{"compound": "RuAl₂(110) surface", "space_group": "Fm-3m", "system": "6.1 Å slab", "method": "PBEsol", "N(E) within ~0.2 eV of EF [states/eV per atom]": 0.448}
{"compound": "CrTiO₄(010) surface", "space_group": "Cmmm", "system": "13.0 Å slab", "method": "WC", "N(E) within ~0.2 eV of EF [states/eV per atom]": 0.293, "degree of spin polarisation around EF [%]": 100, "largest on-site spin moment [μ_B]": 2.197}
{"compound": "TaSiC₂(10-10) surface", "space_group": "P6₃mc", "system": "8.3 Å slab", "method": "PBEsol", "remark": "doubtful", "N(E) within ~0.2 eV of EF [states/eV per atom]": 0.190}
{"compound": "CoNiSi4", "space_group": "P4/mmm", "system": "(101) surface, 12.4 Å film", "method": "PBE", "N(E) within ~0.2 eV of EF [states/eV per atom]": 0.273}
{"compound": "beta-LiPb", "space_group": "Pm-3m", "system": "(110) surface, 12.4 Å film", "method": "PBE+D3", "remark": "doubtful: the k-mesh, or the interpolation on it, may be too coarse", "N(E) within ~0.2 eV of EF [states/eV per atom]": 0.277}
{"compound": "SnCuO₂", "space_group": "P4mm", "system": "two-dimensional (2D) nanosheet, 2-layer-thick film", "method": "LDA", "N(E) within ~0.2 eV of EF [states/eV per atom]": 0.285}
{"compound": "Pt₃Sc₂Si₂(010) surface", "space_group": "Pbam", "system": "8.7 Å slab", "method": "PBE", "N(E) within ~0.2 eV of EF [states/eV per atom]": 0.501}
{"compound": "TaTiSi₄(110) surface", "space_group": "F222", "system": "6.2 Å slab", "method": "r2SCAN", "N(E) within ~0.2 eV of EF [states/eV per atom]": 0.596}
{"compound": "cobalt (Co)", "system": "thin (001)-oriented layer, approximately 10 Å thick, with Pt on the outermost Co sites", "method": "PBEsol", "remark": "doubtful", "N(E) within ~0.2 eV of EF [states/eV per atom]": 1.196, "degree of spin polarisation around EF [%]": -61.37, "largest on-site spin moment [μ_B]": 1.794}
{"compound": "orthorhombic tungsten ditelluride", "system": "two-dimensional (2D) nanosheet, 1-layer-thick film", "method": "r2SCAN", "N(E) within ~0.2 eV of EF [states/eV per atom]": 0.145}
{"compound": "Al₂GaN₂As(100) surface", "space_group": "I-4m2", "system": "6.8 Å slab", "method": "PBEsol", "N(E) within ~0.2 eV of EF [states/eV per atom]": 0.122}
{"compound": "NiCu", "system": "(101) film, about 8 Å thick ({111} on the underlying cubic axes), with Ag for the outermost Cu", "method": "RPBE", "remark": "doubtful", "N(E) within ~0.2 eV of EF [states/eV per atom]": 1.194}